DFT results

crystal	symmetry	system	functional	density of states within about 0.2 eV of the Fermi level [states/eV per atom]
CuO	P4_2/mmc	(101) face, 10.2 Å thick film	PBE+D3(BJ)	0.586
NaSnS2	R-3m	(11-20) face, 3.8 Å thick film	GGA-PBE	0.568